DFT results

## Bi₃SbTe₆ (R3̄m, #166), R3̄m chemical order, 17% hetero-pairs
MACE-MPA-0 (machine-learned potential) results
remark: doubtful: it includes the strain energy of another functional's geometry
formation energy: -0.25 eV/atom

## Ti₂W₂Co₂NiPt (Cmmm, #65)
LDA results
remark: doubtful: it includes the strain energy of another functional's geometry
formation energy: -0.25 eV/atom

## Pd₂NiSn₄ (C2/m, #12)
MACE-MPA-0 (machine-learned potential) results
formation energy: -0.34 eV/atom

## RuCrP₂ (Pmc2₁, #26)
PBEsol results
formation energy: -0.63 eV/atom